DFT results

Crystal & Space group & Case & Method & Remark & Result \\
\hline
tantalum & Im-3m & freestanding 0.47-nm-thick (110)-oriented thin film, 2 atomic layers & PBEsol on rescaled r2SCAN geometries & - & Fermi-level DOS per atom 1.66 states/(eV atom) \\
TaC & Fm-3m & randomly placed Al atoms on Ta sites, 2.9 per 100 lattice sites, or 6% of the Ta sites & LDA on PBEsol geometries & - & Fermi-level DOS per atom 0.28 states/(eV atom) \\
cobalt disilicide & Fm-3m & freestanding 1.84-nm-thick (111)-oriented thin film, 18 atomic layers, both faces Si-terminated and cut 0.77 Å above the next Co layer, with 8.2 O atoms/nm² adsorbed in an ordered layer on the top face & PBEsol on rescaled r2SCAN geometries & - & electronic density of states D(EF) per atom of the conducting material 0.442 states/(eV atom) \\
nickel disilicide & Fm-3m & freestanding 0.62-nm-thick (111)-oriented thin film, 6 atomic layers, both faces Si-terminated and cut 0.78 Å above the next Ni layer, with 8 H atoms/nm² adsorbed in an ordered layer on the top face & RPBE on rescaled r2SCAN geometries & - & electronic density of states D(EF) per atom of the conducting material 0.580 states/(eV atom) \\
niobium phosphide & I41md & free-standing [110] nanowire (d = 0.66 nm), 10 atoms per repeat, as Nb5P5 & DFT-r2SCAN & partly reconstructed from the ideal cut & Fermi-level DOS per atom 0.442 states/(eV atom) \\
tantalum arsenide & I41md & free-standing [110] nanowire (d = 0.95 nm), 20 atoms per repeat, as Ta10As10 & PBEsol + non-self-consistent spin-orbit coupling on rescaled r2SCAN geometries & partly reconstructed from the ideal cut & Fermi-level DOS per atom 0.474 states/(eV atom) \\
gold & Fm-3m & free-standing [110] nanowire (d = 0.55 nm), 4 atoms per repeat & RPBE on rescaled r2SCAN geometries & - & Fermi-level DOS per atom 0.305 states/(eV atom) \\
TaN & P-6m2 & free-standing 0.72 nm thick (0001) film, 5 atomic layers, both faces Ta-terminated, with 6.7 O atoms/nm² adsorbed in an ordered layer on the top face & PBEsol + non-self-consistent spin-orbit coupling on rescaled r2SCAN geometries & a slightly lower magnetic state may exist & electronic density of states D(EF) per atom of the conducting material 0.521 states/(eV atom) \\
CuAl2 & I4/mcm & free-standing 1.72 nm diameter [001] nanowire, 78 atoms per repeat, as Al52Cu26 & PBEsol on rescaled r2SCAN geometries & - & Fermi-level DOS per atom 0.441 states/(eV atom) \\
tantalum phosphide & I41md & freestanding 1.14-nm-thick (001)-oriented thin film, 8 atomic layers, unlike faces with the top one Ta-terminated & PBEsol on rescaled r2SCAN geometries & functionals differ widely on its moments & Fermi-level DOS per atom 0.624 states/(eV atom) \\
osmium monosilicide & Pm-3m & anti-site disordering, long-range order parameter 0.75, where 1 is ordered and 0 random & r2SCAN on PBEsol geometries & run without spin, though such a defect may be magnetic; the lattice partly rebuilt itself on relaxing & Fermi-level DOS per atom 0.23 states/(eV atom); excess energy per atom over the defect-free crystal 0.230 eV atom⁻¹ \\
nickel monoaluminide & Pm-3m & free-standing [111] nanowire (d = 1.27 nm), 54 atoms per repeat, as Al27Ni27 & RPBE on rescaled r2SCAN geometries & - & Fermi-level DOS per atom 0.605 states/(eV atom) \\